Computed values

amorphous In-Ga-Zn-O (In:Ga:Zn = 4:1:1), Ga atom (with a share of the trapped electrons; neighbours O at 1.86, 1.91 and 1.92 Å; nearest metal Zn at 2.41 Å; 1.97 Å from the defect) at an O vacancy (charge 0; the missing O was bonded to 2 In, 1 Ga and 1 Zn; nearest metals Zn at 1.7 Å, Ga at 2.0 Å, In at 2.4 Å, In at 2.6 Å and Ga at 3.2 Å)
functional: r²SCAN
remark: a learned potential made the glass
gain of s electrons in the atom's sphere (relative to the same atom without the defect): 0.09